Computed values

| compound | symmetry | system | functional | remark | result |
|---|---|---|---|---|---|
| AuCl (gold monochloride) | I41/amd | - | r2SCAN+rVV10 | - | relative change in cell parameter a (%) for a relative volume change of 1% 0.47; percentage change in lattice constant c for a volume change of 1% 0.06 |
| ZnSnSbAs | R3m | at 300 K | r2SCAN+rVV10 | - | cubic anharmonicity of the forces at classical thermal amplitudes as a percentage of the harmonic term 18; four-phonon percentage of the total scattering rate of heat-carrying phonons 14; percentage of lattice thermal conductivity from wave-like tunnelling 0.00 |
| Sr3Fe2RuO9 | P-3m1 | - | r2SCAN+U | has imaginary modes; without LO-TO splitting | top zone-centre optical mode 773 1/cm |
| Bi2O3 (bismuth trioxide) | P-421c | free holes | HSE06 + SOC | - | S at carrier concentration 1e+18 cm⁻³ and T = 300 K 702 μV K⁻¹; S at carrier concentration 1e+19 cm⁻³ and T = 300 K 504 μV K⁻¹; S at carrier concentration 1e+20 cm⁻³ and T = 300 K 311 μV K⁻¹; S at carrier concentration 1e+21 cm⁻³ and T = 300 K 154 μV K⁻¹ |
| Ag2ZnIn2S5 | Cm | conduction electrons | HSE06 + SOC | - | S at carrier concentration 1e+18 cm⁻³ and T = 900 K -419 μV K⁻¹; S at carrier concentration 1e+19 cm⁻³ and T = 900 K -229 μV K⁻¹; S at carrier concentration 1e+20 cm⁻³ and T = 900 K -85 μV K⁻¹ |
| Ag3(SeO4)F | P-43m | - | r2SCAN | signs depend on the cell's orientation | linear EO (Pockels) coefficient r41 0.57 pm/V |
| ordered Mg0.5Hg0.5Se | Pmn21 | conduction electrons | HSE06 + SOC | - | S at carrier concentration 1e+18 cm⁻³ and T = 300 K -243 μV K⁻¹; S at carrier concentration 1e+19 cm⁻³ and T = 300 K -88 μV K⁻¹; S at carrier concentration 1e+20 cm⁻³ and T = 300 K -24 μV K⁻¹ |
| kesterite Cu2ZnGeS4 | I-4 | at 600 K | r2SCAN | - | κL 3.7 W/(m·K); κL (isotopically pure) 3.7 W/(m·K); lattice thermal conductivity κL for 100 nm grains 2.2 W/(m·K); lattice contribution to the thermal diffusivity 1.7 mm²/s; isochoric heat capacity per unit volume 2.18 MJ/(m³ K); specific-heat-weighted anharmonic phonon linewidth in percent of frequency 6.6 |
| KFeH4P4O14 | P-1 | - | r2SCAN+U+rVV10 | - | V/N 11 A^3/atom |
| GeSb2Se4 | R3m | - | r2SCAN + SOC | The undoped crystal's own electrons and holes change the coefficient by 10 μV/K or more up to 10¹⁹ per cm³ at 300 K, up to 10²⁰ at 600 K and up to 10²⁰ at 900 K, and the second set's often at heavier doping and lower temperature too. Those values, of which some even have their sign reversed, hang on the gap, and on giving electrons and holes the same relaxation time. r2SCAN usually makes a gap too narrow. HSE06 gives these bands a gap of 0.08 eV | σ/τ at zero doping and T = 300 K 1.1 ×10¹⁸ per Ω m s; σ/τ at zero doping and T = 600 K 3.1 ×10¹⁸ per Ω m s; σ/τ at zero doping and T = 900 K 6.2 ×10¹⁸ per Ω m s |
| K2MgMo2O8·2H2O | P-1 | - | r2SCAN | - | vibrational free energy F_vib at T = 50 K 118 meV per atom; vibrational free energy F_vib at T = 100 K 116 meV per atom; vibrational free energy F_vib at T = 200 K 106 meV per atom; vibrational free energy F_vib at T = 298 K 89 meV per atom; vibrational free energy F_vib at T = 600 K 6 meV per atom; vibrational free energy F_vib at T = 1000 K -153 meV per atom |
| Sr2Sn | Pnma | - | HSE06 + SOC | - | σ/τ at zero doping and T = 300 K 2.2e-05 ×10¹⁸ per Ω m s; σ/τ at zero doping and T = 600 K 0.016 ×10¹⁸ per Ω m s; σ/τ at zero doping and T = 900 K 0.20 ×10¹⁸ per Ω m s |